Q: What does r²SCAN give for NbVFe2 in P4/mmm, No. 123?
A: The permittivity at 633 nm (ε1) is -0.92 and the permittivity at 633 nm (ε2) is 22.

Q: What does r²SCAN give for Li3GaP2 in Ibam, No. 72?
A: The field gradient Vzz (Ga) is 1.49 ×10²¹ V/m², the field gradient's asymmetry (Ga) is 0.13, the quadrupole coupling size (Ga) is 6.18 MHz, the highest NQR line (Ga) is 3.10 MHz, the field gradient Vzz (P) is -5.49 ×10²¹ V/m² and the field gradient's asymmetry (P) is 0.31.

Q: What does r2SCAN+U give for Rb3PuO4(OH)2·H2O in P2_1/c, No. 14?
A: The mean Bader basin volume (Rb) is 25.7 Å³, the mean Bader basin volume (Pu) is 13.3 Å³, the mean Bader basin volume (O) is 17.0 Å³ and the mean Bader basin volume (H) is 1.9 Å³.

Q: What does r²SCAN give for Fe5GaAl4 in P4/mmm, No. 123?
A: The volume is 12.8 Å³/atom.